| compound | space group | system | functional | remark | net spin moment [Bohr magnetons per atom] | expt. |
|---|---|---|---|---|---|---|
| (110)-oriented tetragonal HfVAu$_4$ surface | P4/mmm, no. 123 | slab thickness = 9.8 Å | DFT-HSE06 | - | 0.4 | - |
| NbNi$_8$ | - | (100)-oriented slab, roughly 11 Å in thickness, corresponding to a {110} face of the cubic parent | DFT-PBEsol | - | 0.2 | - |
| rhombohedral Co$_4$Cu$_3$ | R$\bar{3}$m, no. 166 | - | DFT-PBEsol | - | 0.9 | - |
| 1T-vanadium(IV) sulfide | - | - | r2SCAN+D3(BJ) | - | 0.3 | - |
| (100)-oriented tetragonal CaCoSb$_2$ surface | P4/nmm, no. 129 | slab thickness = 8.5 Å | DFT-HSE06 | - | 0.5 | - |
| (100)-oriented tetragonal CeCuOTe surface | P4/nmm, no. 129 | slab thickness = 12.1 Å | optPBE-vdW | - | 0.2 | - |
| (100)-oriented tetragonal SrMnIrP$_2$ surface | I$\bar{4}$m2, no. 119 | slab thickness = 7.9 Å | DFT-r2SCAN | - | 0.5 | - |
| Mn$_2$Zn$_5$ | - | (001)-oriented slab, t$_{film}$ ≈ 10 Å, surface ∥ parent {11-23}_hex, Ni replacing the outermost Mn | DFT-PBEsol | - | 0.6 | - |
| NaBa$_2$RuO$_6$ | - | (110)-oriented slab, thickness t ≈ 12 Å | DFT-PBEsol | - | 0.1 | - |
| CoNi$_2$Al$_2$ | - | (001)-oriented slab, ca. 7 Å thick, in the ordered crystal's own setting, outermost Ni sites occupied by Cu | TASK | - | 0.1 | - |
| (001)-oriented triclinic Cd$_2$CuP$_2$O$_8$ surface | P$\bar{1}$, no. 2 | slab thickness = 19.5 Å | DFT-HSE06 | - | 0.1 | - |
| L12 MnNi$_3$ | - | - | rSCAN | - | 1.4 | saturation moment per atom 1.1 μB (Cu3Au type, 0 K, ordered state) |
| PtPd$_4$Bi | - | (010)-oriented slab, ca. 8 Å thick, in the ordered crystal's own setting, outermost Pd sites occupied by Ni | DFT-PBEsol | - | 0.1 | - |
| cubic Sr$_2$CrNbO$_6$ | Fm$\bar{3}$m, no. 225 | - | LDA+U | not the ground state | 0.3 | - |
| rhombohedral ZrMnZnCu$_3$ | R3m, no. 160 | - | DFT-PBEsol | - | 0.6 | - |
| (11$\bar{2}$0)-oriented trigonal V$_2$CoNi$_2$Si$_4$ surface | P3m1, no. 156 | slab thickness = 5.6 Å | DFT-PBEsol | - | 0.1 | - |
| (010)-oriented monoclinic LaVOSe$_2$ surface | C2/m, no. 12 | slab thickness = 5.8 Å | DFT-HSE06 | - | 0.3 | - |
| (110)-oriented tetragonal HfTiCoIn surface | P4mm, no. 99 | slab thickness = 4.2 Å | DFT-PBEsol | - | 0.0 | - |
| (100)-oriented orthorhombic GdPd$_2$Si surface | Pnma, no. 62 | slab thickness = 3.7 Å | DFT-PBEsol | - | 1.8 | - |
| BaCo2F6 | P-31m | (11-20) surface, 8.0 Å film | DFT-HSE06 | - | 0.7 | - |
| (100)-oriented monoclinic Fe$_5$Sn surface | C2/m, no. 12 | slab thickness = 14.3 Å | DFT-HSE06 | - | 2.4 | - |
| (110)-oriented tetragonal Nb$_2$CrRu surface | P4/mmm, no. 123 | slab thickness = 4.4 Å | DFT-PBEsol | - | 0.3 | - |
| trigonal AgMnSe$_2$ | P$\bar{3}$m1, no. 164 | - | optB88-vdW | - | 1.0 | - |
| hexagonal U$_3$Pd$_2$PtIn$_3$ | P$\bar{6}$, no. 174 | - | DFT-r2SCAN | - | 0.9 | - |
| DyAl3 | Pm-3m | - | MS-B86bl | - | 1.2 | - |
| (001)-oriented monoclinic Ti$_6$CoCu$_5$ surface | C2/m, no. 12 | slab thickness = 6.3 Å | DFT (LDA) | - | 0.2 | - |
| cubic MnAu$_2$Zn | Fm$\bar{3}$m, no. 225 | - | WC | - | 1.0 | MnAu2Zn (B2, Pm-3m): saturation moment per atom 1.15 μB |
| (100)-oriented tetragonal Rb$_2$NiCl$_5$ surface | I4mm, no. 107 | slab thickness = 17.6 Å | HISS | - | 0.1 | - |
| CeCoGe3 | I4mm | (100) surface, 6.4 Å film | optPBE-vdW | - | 0.1 | - |
| (11$\bar{2}$0)-oriented trigonal SrCoSeO$_6$ surface | P312, no. 149 | slab thickness = 9.7 Å | DFT-PBEsol | - | 0.1 | - |
| K₂MnH₆ | Fm3̄m | - | vdW-DF-cx+SOC | - | 0.3 | - |
| (110)-oriented tetragonal FeCo$_2$Ni surface | P4mm, no. 99 | slab thickness = 3.5 Å | DFT-r2SCAN | - | 1.9 | - |